Computed values

Task: estimate the r2SCAN+rVV10 result for Sr3Hg3Bi4 intermetallic (#220).
Answer: volumetric mass density 9.12 g/cm^3 and E_coh 2.48 eV per atom

Q: What does r²SCAN give for bismuth tantalate (#15)?
A: The volumetric mass density is 9.52 g/cm^3, the decomposition energy ΔEd (compound minus competing phases) is 39 meV per atom and the E_coh is 5.95 eV per atom.
Measurements on BiTaO4 (phase not stated) find a density of 9.149 g/cm³ (from XRD lattice parameters).

Q: What does r2SCAN+rVV10 give for H2 Ni1 O4 Sn1 (#7)?
A: The volumetric mass density is 5.24 g/cm^3, the decomposition energy ΔEd (compound minus competing phases) is 42 meV per atom and the E_coh is 4.46 eV per atom.

Task: estimate the r²SCAN result for MgPd3HgIn intermetallic (#156).
Answer: volumetric mass density 10.80 g/cm^3, decomposition energy ΔEd (compound minus competing phases) 20 meV per atom, E_coh 3.35 eV per atom and density of states at the Fermi level 0.36 per eV per atom

Q: What does r²SCAN give for RbCoS2 (I-42d)?
A: The volumetric mass density is 3.60 g/cm^3, the decomposition energy ΔEd (compound minus competing phases) is 59 meV per atom, the E_coh is 3.63 eV per atom and the density of states at the Fermi level is 0.16 per eV per atom.

Task: estimate the r²SCAN result for double perovskite NaLa2OsO6.
Answer: volumetric mass density 7.24 g/cm^3, decomposition energy ΔEd (compound minus competing phases) -37 meV per atom and E_coh 6.06 eV per atom

Task: estimate the r2SCAN+rVV10 result for Li5BiI2 (P63/mmc).
Answer: volumetric mass density 3.85 g/cm^3, decomposition energy ΔEd (compound minus competing phases) 37 meV per atom and E_coh 2.65 eV per atom

Task: estimate the r²SCAN result for the thorium vanadium boride ThVB4 (#65).
Answer: volumetric mass density 8.19 g/cm^3, decomposition energy ΔEd (compound minus competing phases) 0 meV per atom, E_coh 6.61 eV per atom and density of states at the Fermi level 0.09 per eV per atom

Task: estimate the r2SCAN+rVV10 result for the lithium chromium sulfide LiCrS2 (#141).
Answer: volumetric mass density 3.32 g/cm^3, decomposition energy ΔEd (compound minus competing phases) 128 meV per atom and E_coh 4.06 eV per atom
As measured, LiCrS2 (ordered NiAs type, P-3m1) has a density of 3.26 g/cm³ (X-ray density, X-ray diffraction).

Q: What does PBE give for the thulium nickel boride TmNiB2 (#62)?
A: The volumetric mass density is 9.06 g/cm^3, the decomposition energy ΔEd (compound minus competing phases) is 87 meV per atom and the density of states at the Fermi level is 0.51 per eV per atom.

Q: What does r2SCAN+rVV10 give for ordered CaSe0.25S0.75 (#13)?
A: The volumetric mass density is 2.95 g/cm^3, the decomposition energy ΔEd (compound minus competing phases) is 7 meV per atom and the E_coh is 5.04 eV per atom.

Task: estimate the r²SCAN result for the tantalum vanadium rhenium boride TaV2ReB8 (#191).
Answer: volumetric mass density 9.23 g/cm^3, decomposition energy ΔEd (compound minus competing phases) 208 meV per atom, E_coh 6.68 eV per atom and density of states at the Fermi level 0.40 per eV per atom

Q: What does r²SCAN give for LaRh3 intermetallic (#166)?
A: The volumetric mass density is 10.28 g/cm^3, the decomposition energy ΔEd (compound minus competing phases) is -1 meV per atom, the E_coh is 5.61 eV per atom and the density of states at the Fermi level is 0.99 per eV per atom.

Task: estimate the r²SCAN result for Bi1 Cs1 O6 Ra1 Th1 (#216).
Answer: volumetric mass density 8.57 g/cm^3, decomposition energy ΔEd (compound minus competing phases) 8 meV per atom and E_coh 5.21 eV per atom

Q: What does PBE give for Hg3Ni2Te2Cl6 (P-3m1)?
A: The volumetric mass density is 5.29 g/cm^3, the decomposition energy ΔEd (compound minus competing phases) is 2 meV per atom and the E_coh is 2.35 eV per atom.

Q: What does r2SCAN+U give for the strontium tin tungsten oxide Sr2SnWO6 (#4) (no spin)?
A: The volumetric mass density is 6.29 g/cm^3.

Task: estimate the r²SCAN result for the sodium iron oxide Na5Fe4O8 (#1).
Answer: volumetric mass density 3.44 g/cm^3 and E_coh 4.40 eV per atom

Task: estimate the PBE+U result for the strontium cobalt fluoride SrCoF6 (#166).
Answer: volumetric mass density 4.18 g/cm^3

Q: What does r2SCAN+U give for the magnesium scandium vanadium oxide MgScV2O6 (#1)?
A: The volumetric mass density is 4.25 g/cm^3 and the decomposition energy ΔEd (compound minus competing phases) is 47 meV per atom.

Q: What does r²SCAN give for Sc2Ni3Be intermetallic (#194)?
A: The volumetric mass density is 5.81 g/cm^3, the decomposition energy ΔEd (compound minus competing phases) is -15 meV per atom, the E_coh is 4.78 eV per atom and the density of states at the Fermi level is 0.59 per eV per atom.

Task: estimate the PBE result for tantalum diselenide (#44).
Answer: volumetric mass density 8.62 g/cm^3, decomposition energy ΔEd (compound minus competing phases) 222 meV per atom, E_coh 5.06 eV per atom and density of states at the Fermi level 0.45 per eV per atom
As measured, TaSe2 (α) has a density of 8.6 g/cm³.

Task: estimate the r²SCAN result for defect chalcopyrite mercury indium selenide.
Answer: volumetric mass density 6.02 g/cm^3, decomposition energy ΔEd (compound minus competing phases) -28 meV per atom and E_coh 2.79 eV per atom
As measured, HgIn2Se4 (I-4) has a density of 6.3 g/cm³ (defect chalcopyrite).

Q: What does r2SCAN+rVV10 give for the lead manganese technetium oxide Pb2MnTcO6 (#225)?
A: The volumetric mass density is 9.34 g/cm^3, the decomposition energy ΔEd (compound minus competing phases) is 52 meV per atom and the E_coh is 4.97 eV per atom.

Q: What does PBE give for B1 C1 Ho1 Ni1 (#129)?
A: The volumetric mass density is 8.52 g/cm^3, the decomposition energy ΔEd (compound minus competing phases) is -49 meV per atom and the density of states at the Fermi level is 0.19 per eV per atom.

Q: What does PBE give for O2 S1 Ti6 (#194) (no spin)?
A: The volumetric mass density is 4.80 g/cm^3, the E_coh is 6.05 eV per atom and the density of states at the Fermi level is 0.61 per eV per atom.

Task: estimate the r²SCAN result for the potassium iron fluoride KFe2F6 (#123).
Answer: volumetric mass density 3.47 g/cm^3, E_coh 4.41 eV per atom and density of states at the Fermi level 0.39 per eV per atom

Task: estimate the r2SCAN+rVV10 result for GdBrCl (P-3m1).
Answer: volumetric mass density 5.43 g/cm^3, decomposition energy ΔEd (compound minus competing phases) -4 meV per atom and E_coh 4.56 eV per atom

Q: What does r2SCAN+U give for In1 Ni2 O6 Sb1 (#146)?
A: The volumetric mass density is 6.73 g/cm^3 and the decomposition energy ΔEd (compound minus competing phases) is 3 meV per atom.

Task: estimate the r²SCAN result for Ge1 Si1 Y1 (#63).
Answer: volumetric mass density 5.02 g/cm^3, decomposition energy ΔEd (compound minus competing phases) 65 meV per atom, E_coh 4.83 eV per atom and density of states at the Fermi level 0.41 per eV per atom

Task: estimate the r²SCAN result for the barium platinum boride BaPt4B4 (#87).
Answer: volumetric mass density 12.50 g/cm^3, E_coh 5.96 eV per atom and density of states at the Fermi level 0.185 per eV per atom

Q: What does r2SCAN+rVV10 give for the potassium barium chromium telluride KBa2CrTe5 (#63)?
A: The volumetric mass density is 5.52 g/cm^3, the decomposition energy ΔEd (compound minus competing phases) is 41 meV per atom, the E_coh is 3.67 eV per atom and the density of states at the Fermi level is 0.20 per eV per atom.

Task: estimate the r²SCAN result for B2 Ca1 O6 Si1 (#1).
Answer: volumetric mass density 3.12 g/cm^3, decomposition energy ΔEd (compound minus competing phases) 88 meV per atom and E_coh 6.50 eV per atom